Computed values

crystal & symmetry & lab value & theory & result \\
\hline
PtK$_5$O$_2$Te & P4/mmm, tetragonal & - & r²SCAN+rVV10 shifted to the HSE06 gap & refractive index extrapolated to infinite wavelength 1.85; ion-clamped dielectric constant 3.43; refractive index n (λ = 589 nm) 1.93; long-wavelength Δn 0.138; refractive-index anisotropy at 589 nm 0.183; direct absorption onset at α = 1 μm⁻¹ 2.71 eV \\
Nb$_5$LaK$_2$O$_{15}$ & P4/mbm, tetragonal & - & r²SCAN shifted to the HSE06 gap & refractive index extrapolated to infinite wavelength 2.21; ion-clamped dielectric constant 4.89; refractive index n (λ = 589 nm) 2.30; long-wavelength Δn 0.028; refractive-index anisotropy at 589 nm 0.038; ν$_d$ 19 \\
Gd$_2$VO$_8$As & I-4m2, tetragonal & - & r²SCAN shifted to the HSE06 gap & refractive index extrapolated to infinite wavelength 1.93; ion-clamped dielectric constant 3.74; refractive index n (λ = 589 nm) 1.97; long-wavelength Δn 0.129; refractive-index anisotropy at 589 nm 0.138; ν$_d$ 35 \\
Ag4CdSi2S7 & Cc & - & r²SCAN shifted to the HSE06 gap & refractive index extrapolated to infinite wavelength 2.39; ion-clamped dielectric constant 5.73; refractive index n (λ = 589 nm) 2.53; long-wavelength Δn 0.060; refractive-index anisotropy at 589 nm 0.079; direct absorption onset at α = 1 μm⁻¹ 2.77 eV \\
V$_3$P$_2$O$_8$ & P2$_1$/c, monoclinic & - & r²SCAN+U shifted to the HSE06 gap & refractive index extrapolated to infinite wavelength 1.71; ion-clamped dielectric constant 2.93; refractive index n (λ = 589 nm) 1.74; long-wavelength Δn 0.032; refractive-index anisotropy at 589 nm 0.033; ν$_d$ 37 \\
Ti$_6$Ca$_2$O$_{11}$N$_2$ & Cm, monoclinic & - & r²SCAN shifted to the HSE06 gap & refractive index extrapolated to infinite wavelength 2.25; ion-clamped dielectric constant 5.06; refractive index n (λ = 589 nm) 2.34; long-wavelength Δn 0.186; refractive-index anisotropy at 589 nm 0.229; ν$_d$ 17 \\
NpYCs$_2$Se$_4$ & P2/m, monoclinic & - & r²SCAN+rVV10 shifted to the HSE06 gap & refractive index extrapolated to infinite wavelength 2.32; ion-clamped dielectric constant 5.39; refractive index n (λ = 589 nm) 2.58; long-wavelength Δn 0.231; refractive-index anisotropy at 589 nm 0.370; direct absorption onset at α = 1 μm⁻¹ 1.61 eV \\
W$_2$ErTbN$_6$ & C2/c, monoclinic & - & r²SCAN shifted to the HSE06 gap & refractive index extrapolated to infinite wavelength 2.56; ion-clamped dielectric constant 6.55; refractive index n (λ = 589 nm) 2.71; long-wavelength Δn 0.119; refractive-index anisotropy at 589 nm 0.128; ν$_d$ 14 \\
Al$_5$LiS$_8$ & F-43m, cubic & - & r²SCAN shifted to the HSE06 gap & refractive index extrapolated to infinite wavelength 2.33; ion-clamped dielectric constant 5.45; refractive index n (λ = 589 nm) 2.42; ν$_d$ 23; direct absorption onset at α = 1 μm⁻¹ 3.86 eV; calculated absorption onset energy minus bandgap 0.71 eV \\
BiZnCrO5 & P21/c & - & r²SCAN+U shifted to the HSE06 gap & refractive index extrapolated to infinite wavelength 2.29; ion-clamped dielectric constant 5.26; refractive index n (λ = 589 nm) 2.93; long-wavelength Δn 0.297; refractive-index anisotropy at 589 nm 0.980; direct absorption onset at α = 1 μm⁻¹ 2.13 eV \\
C$_{10}$H$_{16}$N$_2$O$_4$ & P2$_1$/c, monoclinic & - & r²SCAN+rVV10 shifted to the HSE06 gap & refractive index extrapolated to infinite wavelength 1.61; ion-clamped dielectric constant 2.60; refractive index n (λ = 589 nm) 1.63; long-wavelength Δn 0.125; refractive-index anisotropy at 589 nm 0.131; ν$_d$ 40 \\
BiNa$_4$H & C2/m, monoclinic & - & r²SCAN+rVV10 shifted to the HSE06 gap & refractive index extrapolated to infinite wavelength 2.78; ion-clamped dielectric constant 7.74; refractive index n (λ = 589 nm) 3.46; long-wavelength Δn 0.109; refractive-index anisotropy at 589 nm 0.460; direct absorption onset at α = 1 μm⁻¹ 1.43 eV \\
BiAsTe$_3$ & P2$_1$/m, monoclinic & - & r²SCAN shifted to the HSE06 gap + SOC & refractive index extrapolated to infinite wavelength 5.53; ion-clamped dielectric constant 30.6; refractive index n (λ = 589 nm) 5.06; long-wavelength Δn 1.095; refractive-index anisotropy at 589 nm 0.387; direct absorption onset at α = 1 μm⁻¹ 0.69 eV \\
BiZnInS4 & Imma & - & r²SCAN shifted to the HSE06 gap & refractive index extrapolated to infinite wavelength 2.81; ion-clamped dielectric constant 7.87; refractive index n (λ = 589 nm) 3.10; long-wavelength Δn 0.044; refractive-index anisotropy at 589 nm 0.040; direct absorption onset at α = 1 μm⁻¹ 2.47 eV \\
CaNiSiO$_4$·H$_2$O & Cc, monoclinic & - & r²SCAN+U shifted to the HSE06 gap & refractive index extrapolated to infinite wavelength 1.69; ion-clamped dielectric constant 2.85; refractive index n (λ = 589 nm) 1.71; long-wavelength Δn 0.009; refractive-index anisotropy at 589 nm 0.012; ν$_d$ 46 \\
ZnCaO$_2$ & Pna2$_1$, orthorhombic & - & r²SCAN shifted to the HSE06 gap & refractive index extrapolated to infinite wavelength 1.82; ion-clamped dielectric constant 3.32; refractive index n (λ = 589 nm) 1.86; long-wavelength Δn 0.040; refractive-index anisotropy at 589 nm 0.043; ν$_d$ 29 \\
beta-Yb$_2$Si$_2$O$_7$ & - & refractive index 1.723 (keiviite-(Yb), thortveitite type, single crystal, at 589 nm, least principal value, natural mineral, some Y substitution) & r²SCAN shifted to the HSE06 gap & refractive index extrapolated to infinite wavelength 1.67; ion-clamped dielectric constant 2.78; refractive index n (λ = 589 nm) 1.68; long-wavelength Δn 0.042; refractive-index anisotropy at 589 nm 0.044; ν$_d$ 71 \\
C$_8$H$_4$N$_4$O$_2$Pb & C222$_1$, orthorhombic & - & r²SCAN+rVV10 shifted to the HSE06 gap & refractive index extrapolated to infinite wavelength 1.88; ion-clamped dielectric constant 3.53; refractive index n (λ = 589 nm) 1.94; long-wavelength Δn 0.299; refractive-index anisotropy at 589 nm 0.347; ν$_d$ 21 \\
Ta$_2$Sr$_3$Li$_6$O$_{11}$ & Pmma, orthorhombic & - & r²SCAN shifted to the HSE06 gap & refractive index extrapolated to infinite wavelength 1.85; ion-clamped dielectric constant 3.43; refractive index n (λ = 589 nm) 1.88; long-wavelength Δn 0.025; refractive-index anisotropy at 589 nm 0.027; ν$_d$ 44 \\
RbPbAs & P3m1 & - & r²SCAN shifted to the HSE06 gap + SOC & refractive index extrapolated to infinite wavelength 3.43; ion-clamped dielectric constant 11.7; refractive index n (λ = 589 nm) 3.41; long-wavelength Δn 0.617; refractive-index anisotropy at 589 nm 0.981; direct absorption onset at α = 1 μm⁻¹ 0.52 eV \\
MnK$_2$Br$_4$ & P2$_1$/m, monoclinic & - & r²SCAN+U+rVV10 shifted to the HSE06 gap & refractive index extrapolated to infinite wavelength 1.70; ion-clamped dielectric constant 2.91; refractive index n (λ = 589 nm) 1.74; long-wavelength Δn 0.014; refractive-index anisotropy at 589 nm 0.014; ν$_d$ 33 \\
OsK$_2$Rb$_3$O$_6$ & C2/m, monoclinic & - & r²SCAN shifted to the HSE06 gap & refractive index extrapolated to infinite wavelength 2.27; ion-clamped dielectric constant 5.15; refractive index n (λ = 589 nm) 1.69; long-wavelength Δn 0.267; refractive-index anisotropy at 589 nm 0.487; direct absorption onset at α = 1 μm⁻¹ 1.40 eV \\
ordered LiSrAs$_{0.5}$P$_{0.5}$ & P-6m2, hexagonal & - & r²SCAN shifted to the HSE06 gap & refractive index extrapolated to infinite wavelength 2.68; ion-clamped dielectric constant 7.16; refractive index n (λ = 589 nm) 3.20; long-wavelength Δn 0.221; refractive-index anisotropy at 589 nm 0.704; direct absorption onset at α = 1 μm⁻¹ 2.10 eV \\
Mg2Mo3O8 & P63mc & - & r²SCAN+U shifted to the HSE06 gap & refractive index extrapolated to infinite wavelength 2.52; ion-clamped dielectric constant 6.35; refractive index n (λ = 589 nm) 2.70; long-wavelength Δn 0.550; refractive-index anisotropy at 589 nm 0.713; ν$_d$ 9.2 \\